| Formula | System | Method | Remark | Result |
|---|---|---|---|---|
| CdSe:Ga (wurtzite, P63mc) with Ga_Cd on 6.25% of the Cd sublattice, 1.1×10²¹ cm⁻³ | ordered neutral dopants, r2SCAN+rVV10 lattice parameters of the pristine host, spin-orbit coupling neglected | HSE06 on r2SCAN geometries | not checked against measurements; the Fermi level is uncertain | Fermi energy measured from the bottom of the conduction band 1.454 eV |
| single Bi adatom on the Pd(111) surface | - | GGA-PBEsol | - | nearest-neighbor Pd distance at the lowest-energy site 2.60 Å; adatom z coordinate at its ground-state site, with the clean surface's topmost atom at z = 0 2.02 Å; Bader charge in the most favourable adsorption site 0.62 e; absolute Hirshfeld spin moment of the adatom at its most stable site 0.00 μB; relative energy of the hcp site with respect to the fcc site -0.021 eV |
| gas-phase ion-pair formation e⁻ + Sc(SMe)3 → Sc(SMe)2⁺ + SMe⁻ + e⁻ | - | CCSD(T)//ωB97X-D3(BJ) | not checked against measurements | minimum energy thermochemically required for the reaction at 0 K 8.14 eV |
| a bilayer of GaSe-type GaInS2 (S-Ga-In-S from the bottom) on SnS2 in AbC CbbC stacking | sites lettered from the bottom, anions in capitals, strained to a common lattice | LDA | not checked against measurements | energy relative to AbC AccA stacking 67.51 meV per unit cell; interlayer separation measured between the facing planes of atoms 3.654 Å; electrostatic potential jump from the vacuum below to the vacuum above -364.6 mV |
| the reaction cyclo[CH2CH2CH2CH2CH2]* → cyclo[CH2CH2CH2CH2CH]* + H* on Pt(111) | - | r2SCAN+rVV10//rev-vdW-DF2 | the same calculation in rev-vdW-DF2 missed its lab check | activation barrier relative to the adsorbed reactant 0.56 eV; ETS − E(gas-phase reactant) -0.25 eV |
| tetragonal phase of HfO₂ (space group P42/nmc) with N and H substituted on 1.56% and 1.56% of the anion sites, respectively | no applied stress or strain, modeled with a Hf₃₂O₆₂NH cell | GGA-PBEsol | the same calculation in r2SCAN+rVV10 missed its lab check; functionals disagree widely | mean static dielectric constant at fixed strain 83.7; smallest principal static relative permittivity, strain-clamped 18.6; intermediate principal component of the static permittivity tensor (clamped) 108.5; largest principal static εr at constant strain 124.1 |
| (001)-oriented polar orthorhombic Hf₀.₅Zr₀.₅O₂ (space group Pca2_1) between short-circuited titanium-terminated TiN(111) electrodes | 8 cation planes thick, ordered alloy, rock-salt TiN strained to fit the film, abrupt single-domain model, polarization counted from cubic fluorite, with Ti in place of all the outermost cations at its top interface, polarized toward the top interface | TASK on r2SCAN+rVV10 geometries | not checked against measurements; sensitive to spin; electrons in the film probably pin an interface's barrier; the film became distorted at an interface; the reference film became distorted at an interface | change in electron barrier height at the top interface relative to the stoichiometric interface 0.19 eV |
| H₃O⁺-assisted Si–O bond scission of Si(OH)F₂-OH by aqueous H₃PO₄ | associative route in 1 M pre-associated etchant with 3 extra explicit solvent waters | ωB97M-V/SMD//B3LYP-D4 | this method missed its lab check | Gibbs free energy of association of the separated reactants into the reactant complex at 25 °C 29.1 kJ/mol; free energy of the Si–O bond-forming transition state TS1 relative to the isolated reactants at 25 °C 42.9 kJ/mol; Gibbs energy change from the separated reactants to the first intermediate (adduct) at 25 °C 23.5 kJ/mol; Gibbs free energy change from the isolated reactants to the second transition state (hydrogen transfer) at 25 °C 45.4 kJ/mol; Gibbs energy ΔG of the 2nd intermediate (addition complex) relative to the infinitely separated reactants at 25 °C 37.1 kJ/mol; free energy of the third transition state (Si-O bond breaking) with respect to the isolated reactants at 25 °C 43.5 kJ/mol |